- Ga₃B₃N₄P₂ in P3m1, at 3 GPa: rev-vdW-DF2 volume strain ε_V -5.823 %
- Mo₄S₇Se in Pm, -3% biaxial strain in the (001) plane: HSE06@PBE calculated lowest direct band-gap energy E_dir 1.581 eV
- W₄Mo₃ in C2/m: PW91 electronic DOS in a window of about ±0.2 eV centered on the Fermi energy 0.542 states/eV per atom
- CoCu in P-6m2, -2.4% biaxial strain in the (11-20) plane: DFT (PBEsol) total magnetic moment per atom 0.8 μB/atom